DFT results

Calculations on the strontium lanthanum oxide Sr₂La₂O₅ (space group Cmce) with DFT (r2SCAN) yield a cell volume per atom of 16 Å^3/atom.
Calculations on intermetallic Ti₆Fe₇Al₁₇ (space group Fm3̄m) with DFT (r2SCAN) yield a cell volume per atom of 14 Å^3/atom.